compound; space group; system; theory; remark; gallium-69 contact hyperfine constant [MHz]; anisotropic part (A∥ − a_iso)/2 of the ⁶⁹Ga hyperfine interaction [MHz]
beta-Ga2O3; -; Be-on-Ga substitution next to an In-on-Ga substitution (Be_Ga–In_Ga), charge +1, spin 1, on the Ga site with 4 O at a mean 1.84 Å and the Ga site with 6 O at a mean 2.00 Å, about C1 symmetry, nucleus: Ga with 4 O at 1.82 to 1.93 Å, 3.2 Å from the atom with the most spin; PBEsol on HSE06 geometries; the isotropic part lacks core polarization; -28.3; 0.62
wurtzite GaN; P63mc; Cd on Ga's site next to Cd on Ga's site, charge +1, spin 3/2, about C1 symmetry, nucleus: Ga with 4 N at 1.94 Å, 3.86 Å from the atom with the most spin; HSE06; the isotropic part lacks core polarization; -32.9; 0.66
GaAs; -; antisite Ga on the As sublattice next to a N-on-As substitution (Ga_As–N_As), charge 0, spin 1, about Cs symmetry, nucleus: Ga with 3 As at 2.44 to 2.45 Å and 1 Ga at 2.59 Å, 2.59 Å from the atom with the most spin, mean of 2 alike; DD-PBE0 on HSE06 geometries; "the ground state is unsure; the isotropic part lacks core polarization"; 159; 32.4